Formula, System, Theory, Remark, Stable charge state at the VBM of 4H-SiC [e], q at EF = E_CBM (4H-SiC) [e]
O-vacancy center near the interface of a nitrided SiO2 gate dielectric on polar-oriented 4H-SiC, "in amorphous SiO2, 3.9 Å from interface 1 (nitrided SiO2 on Si-face 4H-SiC(0001)), site bonded to 2 Si", HSE06 hybrid DFT, one site in one model; shallow levels aren't counted, 2, 0.00